{"compound": "α-cristobalite SiO2(101) with a single-silanol density of 4.9 nm⁻²", "system": "reaction Y-O-H* + GaMe3 → Y-O-GaMe2* + CH4 (next cycle's ligand exchange; following O-H* + YCp3 → O-Y(C5H5)2* + CpH and then O-Y(C5H5)2* + H2O → O-Y(C5H5)(OH)* + CpH and then O-Y(C5H5)(OH)* + H2O → O-Y(OH)2* + CpH; the grafted Y is bonded to three O and one OH of the surface), slab area 1.63 nm² per cell", "method": "transition-state theory on HSE06-D3(BJ)//r²SCAN+rVV10", "remark": "r2SCAN+rVV10 missed its lab check on barriers; a surface group had already gained or lost an atom, unlike in the equation; the starting fragment isn't quite the equation's", "common logarithm of the reaction rate in s⁻¹ per open site under 1 Torr of reactant gas at 300 °C": 0.1, "common logarithm of the reaction rate in s⁻¹ per open site under 1 Torr of reactant gas at 400 °C": 0.1, "log10 of the rate constant (s⁻¹) for reaction from the adsorbed state at 100 °C": -4.4, "log10 of the rate constant (s⁻¹) for reaction from the adsorbed state at 200 °C": -0.7, "log10 of the rate constant (s⁻¹) for reaction from the adsorbed state at 300 °C": 1.8, "log10 of the rate constant (s⁻¹) for reaction from the adsorbed state at 400 °C": 3.5}
{"compound": "Ge(100)-(2×1), with one H on each dimer atom", "system": "reaction Ge-H* + AlCl3 → Ge-AlCl2* + HCl (ligand exchange on a hydrogen-ended surface), 1.28 nm² cell", "method": "transition-state theory on ωB97M-V//r²SCAN+rVV10", "remark": "not checked against measurements; a higher saddle may lie on the way; other bonds change too", "common logarithm of the barrier-crossing frequency per free site, in s⁻¹, from the gas at 1 Torr and 200 °C": -6.2, "common logarithm of the barrier-crossing frequency per free site, in s⁻¹, from the gas at 1 Torr and 300 °C": -4.8, "common logarithm of the barrier-crossing frequency per free site, in s⁻¹, from the gas at 1 Torr and 400 °C": -3.7, "log10 of the rate constant in s⁻¹ from the adsorbed state at 100 °C": -8.6, "log10 of the rate constant in s⁻¹ from the adsorbed state at 200 °C": -4.0, "log10 of the rate constant in s⁻¹ from the adsorbed state at 300 °C": -1.0}